At the r2SCAN with the coupling to phonons level, ScMo$_2$ (space group #194) shows a Sommerfeld coefficient γ in r2SCAN of 13.20 mJ/(mol K²).

At the r2SCAN with the coupling to phonons level, Zr$_6$N$_5$ (space group #139) shows a Sommerfeld coefficient γ in r2SCAN of 38.77 mJ/(mol K²).